wurtzite AlN [P63mc, no. 186], molybdenum incorporated on the aluminum sublattice, charge +1, spin 1, about C3v symmetry, nucleus: Al with 4 N at 1.86 to 1.92 Å, 3.0 Å from the atom with the most spin, mean of 3 alike | HSE06 | quadrupole coupling eQVzz/h of ²⁷Al: 5.96 MHz | field-gradient asymmetry η: 0.68 | net spin on the atom (in its Voronoi cell): 0.010 electrons | net s spin on the atom (in its PAW sphere): 0.003 electrons | net p spin on the atom (in its PAW sphere): 0.003 electrons | net d spin on the atom (in its PAW sphere): 0.002 electrons
alpha-Al2O3 [R-3c], Na on Al's site, charge -1, spin 1/2, about C1 symmetry, nucleus: Al with 6 O at 1.78 to 2.03 Å, 1.96 Å from the atom with the most spin | PBEsol on HSE06 geometries (remark: the sign means little, as η is near 1) | quadrupole coupling eQVzz/h of ²⁷Al: 4.17 MHz